| Formula | Space group | Functional | Energy gap from the r2SCAN meta-GGA with spin-orbit interaction [eV] |
|---|---|---|---|
| CdAlSbTe | R3m | r2SCAN with spin-orbit coupling | 1.29 |
| CdGa4Sb4Se | Imm2 | r2SCAN with spin-orbit coupling | 0.12 |